Computed values

ZrNiBe2 (R-3m) was studied in r2SCAN, where its calculated band gap equals 0.0 eV.
Within DD-RSH-CAM with spin-orbit coupling, CaH6Li2Sr (P4/mmm) is found to have a calculated band gap of 2.9 eV.
Within HSE06, CdF6K2Ni (Fm-3m) is found to have a calculated band gap of 5.3 eV.
Mn2O8Sr3 (Cm) was studied in r2SCAN+U, where its calculated band gap equals 0.9 eV.
Nb2RbRe3Te6W (Pm) was studied in r2SCAN, where its calculated band gap equals 0.5 eV.
Within r2SCANh, NbO6Rb2Ta (R3m) is found to have a calculated band gap of 3.8 eV.
AsBeGaTe (Pmn21) was studied in HSE06, where its calculated band gap equals 2.2 eV.
TlAl2TeBr5 (Pm) was studied in DD-r2SCANH with spin-orbit coupling, where its calculated band gap equals 4.7 eV.
LaS4Y (P21) was studied in HSE06, where its calculated band gap equals 1.1 eV.
CsSbSeTe (Pm) was studied in HSE06, where its calculated band gap equals 0.8 eV.
BaS4Y2 (Cmcm) was studied in r2SCAN+rVV10, where its calculated band gap equals 1.6 eV.
Within HSE06, Li3CaF5 (Immm) is found to have a calculated band gap of 9.6 eV.
Within r2SCAN, InMg2Ni2 (P4/mbm) is found to have a calculated band gap of 0.0 eV.
LuOBr (lutetium oxide bromide) (P4/nmm) was studied in GW (G₀W₀@r2SCAN), where its calculated band gap equals 6.4 eV.
Within HSE06, AcK3O3 (Pm-3m) is found to have a calculated band gap of 2.5 eV.
AlMg2ScTe5 (P3m1) was studied in r2SCAN+rVV10, where its calculated band gap equals 1.3 eV.